Computed values

PBEsol on r2SCAN geometries predicts that one impact of a neutral 15 eV Ar atom on fluorinated monoclinic HfO2(-111), with 18.3 F per nm² (incident along the normal, on a line that passes 1.14 Å from F 1.0 Å above the top and 1.30 Å from Hf 0.5 Å below the top, slab at 0 K, at the moment of the greatest force on the projectile) (remark: not checked against measurements; one trajectory, not a mean) has a potential energy relative to the slab at rest and the projectile at infinity of 3.61 eV.
HSE06//r2SCAN+rVV10 predicts that a rearranged form of amorphous InGaZnO4 with OH, after replacing 3.4 OH per nm² by F (1.16 nm² cell) (remark: one patch of a glass that a learned potential made) has a valence band edge of the top half of the slab, referenced to the vacuum level of -8.37 eV and a CBM of the slab's upper half vs. vacuum of -4.87 eV.
DFT (LDA) gives polar orthorhombic (Pca21) ZrO2 with Sr on 6.25% of the cation sites and compensating vacancies on 3.12% of the O sites ((001) film at 0% biaxial strain, one quasi-random Zr30Sr2O62 cell, single domain, axis 1 the long one and 3 along the polarization as counted from fluorite) (remark: not checked against measurements) a substrate-clamped piezoelectric constant d33,f in the out-of-plane direction of -5.06 pm/V.
LAK on r2SCAN geometries predicts that a Ga atom (neighbours O at 1.91, 1.92, 1.94, 1.99, 2.11 and 2.26 Å; nearest metal Ga at 3.08 Å; 4.85 Å from the defect) at an O vacancy (charge +1; the missing O was bonded to 1 In, 2 Ga and 1 Zn; nearest metals Ga at 1.7 Å, Zn at 2.0 Å, Ga at 2.3 Å, In at 2.4 Å and Ga at 3.5 Å) in amorphous InGaZnO_x (In/Ga/Zn molar ratio 1/4/1) (remark: a learned potential made the glass; this form is never the stable one in HSE06) has a s-projected atomic spin population (PAW sphere) of 0.002 electrons, a p-orbital spin population in the atom's PAW sphere of 0.001 electrons and a d-projected spin population within the atomic PAW sphere of 0.001 electrons.
ωB97M-V//ωB97X-D3(BJ) predicts that the removal of one iodine atom from an isolated RhI(CO)2 molecule to leave Rh(CO)2 (remark: not checked against measurements) has a BDE(0 K) of 2.53 eV.
PBE0-D3(BJ) predicts that the gas-phase reaction MgCp(SH) → MgCp + SH (remark: not checked against measurements) has a DH_298 (bond dissociation enthalpy) of 346.6 kJ/mol and a molar reaction entropy Δ_rS_m at 298 K and 1 bar of 115 J/(mol K).
DFT-PBEsol predicts that aluminum as a solute on the (100) face of Cu [Fm-3m, No. 225] ((9 -1 1) vicinal without reconstruction, 11.4 Å wide terraces separated by steps running along [011], Al–Al spacing 7.6 Å parallel to the steps) (remark: not checked against measurements; the binding is too near zero to tell its sign) has a terrace-to-step segregation energy (lowest-energy site on each, positive for enrichment at steps) of 0.04 eV, a ΔE_step per unit step length (Al, terrace → step) of -5 meV/Å, a log10 of the step-to-terrace site occupancy ratio (most stable site of each, dilute Boltzmann estimate at 25 °C) of 0.6, a log10 of the step-to-terrace site occupancy ratio (most stable site of each, dilute Boltzmann estimate at 200 °C) of 0.4 and a log10 of the step-to-terrace site occupancy ratio (most stable site of each, dilute Boltzmann estimate at 400 °C) of 0.3.
HSE06 ΔSCF on r2SCAN+rVV10 geometries gives an Al atom (in C2H6Al; bonded to 2 C, and to 2 O of the surface) of the adsorbed product of the step O-H* + AlMe3 → O-AlMe2* + CH4 on hydroxylated α-Al2O3(0001) (15.3 bridging OH/nm²) (coverage 0.73 × 10¹⁴ cm⁻²) (remark: not checked against measurements; the product may have lower forms) an Al 2p3/2 chemical shift referenced to Al bonded to 3 C in trimethylaluminum (TMA) vapor of -2.52 eV.
transition-state theory on r2SCAN+rVV10 (no better than guessing on published processes) predicts that the initial uptake of HfCl4 after the inhibitor butanal (100 Pa; a full layer wherever it stays) on bare TiN(100) versus amorphous SiO2 with 4.1 OH per nm² (precursor at 10 Pa) (remark: this method missed its lab check on sticking probabilities; first steps on ideal surfaces, not a film's selectivity; one patch of a glass that a learned potential made; the limits are for a further step that takes 1 s or no time; the slab has a lower form; this approach missed its lab check on selectivity; uptake on TiN(100) may be too high) has a lower bound on log₁₀(r_TiN(100)/r_SiO2) at 150 °C of -3.9, a lower bound on log₁₀(r_TiN(100)/r_SiO2) at 250 °C of -6.4, a lower bound on log₁₀(r_TiN(100)/r_SiO2) at 350 °C of -8.0, an upper-bound log10 uptake-rate ratio TiN(100)/SiO2 at 150 °C of -1.9, an upper-bound log10 uptake-rate ratio TiN(100)/SiO2 at 250 °C of -2.5 and an upper-bound log10 uptake-rate ratio TiN(100)/SiO2 at 350 °C of -2.8.
HSE06 ΔSCF predicts that an N atom (bonded to 3 Si at 1.76 to 1.82 Å; 3.3 Å from the defect's centre; 1.5 Å into the amorphous Si3N4 from the interface at the N face (000-1) of Al0.25Ga0.75N) at an N vacancy (charge +1; 1.4 Å into the amorphous Si3N4 from the interface at the N face (000-1) of Al0.25Ga0.75N) in a stack of Si3N4 on the polar faces of Al0.25Ga0.75N (remark: atoms' shifts narrowly missed their lab check; one small model of the interface; atoms move off their sites) has a N 1s chemical shift relative to the same atom in the absence of the defect of 0.13 eV.
LC-ωPBE-D3(BJ)/SMD//B3LYP-D4 predicts that the aqueous cleavage of the Ge-O bond of GeF3-OSiH3 (a cluster model of SiGe's oxide) by water (3 further explicit waters, in pure water, associative path) (remark: this method missed its lab check) has a complexation free energy at 25 °C (reactant complex minus separated reactants) of 24.8 kJ/mol, a Gibbs free energy of the first intermediate (adduct) relative to the separated reactants at 25 °C of -32.1 kJ/mol, a Gibbs energy of the Ge–O bond-forming transition state (TS2) at 25 °C measured from the reactants at infinite separation of -19.3 kJ/mol, a ΔG of the second intermediate vs. separated reactants (adduct, 25 °C) of -47.9 kJ/mol, a ΔG(TS3, 2 H transfers) vs. separated reactants at 25 °C of -22.6 kJ/mol and a Gibbs free energy of the third intermediate (adduct) relative to the separated reactants at 25 °C of -29.7 kJ/mol.
r2SCAN-D4/SMD//B3LYP-D4 gives H3O⁺-mediated Si–O bond hydrolysis in Si(OH)3–OSi(OH)3 (SiO2 cluster model) in aqueous solution (extra explicit waters: 2, etchant: 1 M, mechanism: associative) (remark: this method missed its lab check; the change with temperature is unreliable; probably too high, as the hydronium must stay beside the bond) a base-10 logarithm of the per-bond Eyring rate in s⁻¹ at 80 °C and an etchant concentration of 1 mol L⁻¹ of -0.8 and a base-10 logarithm of the per-bond Eyring rate in s⁻¹ at 160 °C and an etchant concentration of 1 mol L⁻¹ of 0.1.
PBE0-D3(BJ) predicts that the gas-phase reaction Ga(vinyl)3 → Ga(vinyl)2 + vinyl (remark: not checked against measurements) has a DH_298 (bond dissociation enthalpy) of 345.5 kJ/mol and a molar reaction entropy Δ_rS_m at 298 K and 1 bar of 182 J/(mol K).
r2SCAN+rVV10 predicts that a 2-atom Ti cluster on bare MgO(100) (lowest form found, unreacted with the surface) (remark: this method missed its lab check) has a −E_form per atom of the adsorbed cluster, relative to isolated adatoms (positive = stable) of 0.63 eV, a ΔE for detaching one adatom to infinite separation on the surface of 1.25 eV, a per-atom energy with the bulk metal as zero of 2.72 eV and a per-atom atomization energy of the supported cluster, to free atoms and the bare surface of 2.16 eV.
ωB97M-V//ωB97X-D3(BJ) predicts that the gas-phase dissociative electron attachment e⁻ + RuF → Ru⁻ + F (remark: not checked against measurements; unsure, as CCSD(T) disagrees; includes a large, rough spin-orbit shift; an atom's spin-orbit lowering may be too small) has an Eth (thermochemical, 0 K) of 3.61 eV.
PBEsol (partly with r2SCAN force constants) + T-matrix gives the Sn_C defect in 4H-SiC [P63mc, No. 186] (polytype 4H, h site of the C sublattice, defect charge +1, spin moment 1 μB) (remark: not checked against measurements; the defect's scattering is probably a little low; a weak resonance can come from the cell's size; leaves out scattering by the defect's spin or reorientation; rough, as its electronic state depends on the k-points; sensitive to a small gap between the defect's levels) a phonon-scattering resonance frequency f_res of 3.4 THz.